Calculated properties

With Boltzmann transport with scattering in proportion to the density of states (r2SCAN's bands fitted to HSE06's, with spin-orbit coupling), we obtain for Ac₂BiO₂ (Cmce) (temperature: 300, bands: hse06) a S (undoped, T = 300 K, τ⁻¹ ∝ DOS) of 252 μV/K.
Calculations on Na₃Li₂SrNbNiAs₄ (P1) with r2SCAN+rVV10 yield a formation enthalpy of -0.74 eV per atom.
Calculations on β-Ga2O3 (C2/m) with DFT (r2SCAN) yield a net magnetization of 0.00 μB/atom.
Calculations on BeAlSnP₃ (Imm2) with DFT (r2SCAN) yield a formation enthalpy of -0.39 eV per atom.